Task: estimate the optB86b-vdW result for bilayer α-In₂Se₃ with AbBcA BaCcB stacking (tetrahedral sides facing away from each other) (out-of-plane pressure of 1 GPa, stacking labeled bottom to top, anions in uppercase) (remark: not checked against measurements; a layer's own planes slip at some shifts, so it may keep its form only by symmetry).
Answer: electrostatic potential jump from the vacuum below to the vacuum above 40.3 mV, interlayer shear mode frequency in the rigid-layer approximation 15.7 cm-1, rigid-layer compressional mode frequency 27.1 cm-1 and average electrostatic potential at the top-layer atoms relative to the bottom-layer atoms 40.6 mV